ordered Hf₀.₅Zr₀.₅STe, Sb substitutional on Te (SbTe) in a sheet, 12.5% Sb
functional: DFT-HSE06
remark: doubtful
net spin moment of the cell: 0.000 μB
largest spin moment on one atom: 0.000 μB

orthorhombic ordered Ga₀.₇₅Al₀.₂₅N [Pmm2], C substitutional on N (CN) (next to 1 Al and 3 Ga), 1 in 16
functional: DFT-r2SCAN
substitution energy: 4.01 eV